First-principles data

Formula; Case; Functional; Remark; Isotropic ⁶⁹Ga hyperfine coupling a [MHz]; Axial ⁶⁹Ga hyperfine coupling b (A∥ = a + 2b) [MHz]
gallium nitride (GaN); iron incorporated on the gallium sublattice next to magnesium incorporated on the gallium sublattice, charge -1, spin 5/2, about Cs symmetry, nucleus: Ga with 4 N at 1.94 to 1.95 Å, 3.19 Å from the atom with the most spin, mean of 2 alike; HSE06; the isotropic part lacks core polarization; 6.45; 0.90